Simulation summary

Within r2SCAN, BaLi2O2 [C2/m, no. 12] is found to have a formation energy of -2.15 eV/atom.